Computed values

At the r²SCAN+rVV10 level, Na$_{3}$LiPa$_{2}$Te$_{6}$ (C2/m) shows an electron band mass of 9.80 mₑ. According to r2SCAN meta-GGA, Rb$_{4}$K$_{3}$AgF$_{8}$ (R-3m) has an electron band mass of 0.66 mₑ. According to r2SCAN meta-GGA, CsNdCr$_{2}$O$_{8}$ (P2/c) has an electron band mass of 18.00 mₑ. At the r²SCAN+rVV10 level, Tl$_{3}$Er$_{2}$YSe$_{6}$ (C2/m) shows an electron band mass of 0.81 mₑ. According to r²SCAN+rVV10, Mg$_{3}$MnTe$_{4}$ (Pmn2$_{1}$) has an electron band mass of 6.30 mₑ. According to r2SCAN meta-GGA, SrPuF$_{5}$ (C2/c) has an electron band mass of 16.00 mₑ. According to r2SCAN meta-GGA, Ca2PtSnO6 (P21/c) has an electron band mass of 1.50 mₑ. According to r²SCAN+rVV10, RbNdSeS (R3m) has an electron band mass of 0.55 mₑ. According to r2SCAN meta-GGA, CsTmO$_{2}$ (R-3m) has an electron band mass of 0.47 mₑ. At the r²SCAN+rVV10 level, C13H11BrO2S (P-1) shows an electron band mass of 4.50 mₑ. At the r²SCAN+rVV10 level, W$_{2}$MoSe$_{2}$S$_{4}$ (P-6m2) shows an electron band mass of 0.46 mₑ. According to r²SCAN+U, InGaMo$_{2}$O$_{8}$ (P-3m1) has an electron band mass of 2.90 mₑ.